Computed values

We ran HSE06 ΔSCF on r²SCAN geometries on the complex formed by the O vacancy and a F-for-O substitution in wurtzite BeO (charge +1, atom: Be with 2 O at 1.60 Å and 1 F at 2.09 Å, 1.4 Å from the defect) (remark: such values missed their lab check, which had only other elements) and found that its E_B(Be 1s) − E_B(Be 1s, perfect crystal) is 0.67 eV.
When an O atom (bonded to 1 In and 2 Ga; 4.00 Å from the defect) at an O vacancy holding one H (charge +1; as H on metal; the missing O was bonded to 2 In and 1 Ga; nearest metals In at 2.0 Å, In at 2.1 Å, Ga at 3.0 Å, In at 3.3 Å and Zn at 3.3 Å) in amorphous InGaZnO_x (In/Ga/Zn molar ratio 1/2/1) is calculated with LAK on r²SCAN geometries (remark: such values missed their lab check; a learned potential made the glass), the C_Q (e²qQ/h) of ¹⁷O is 5.54 MHz.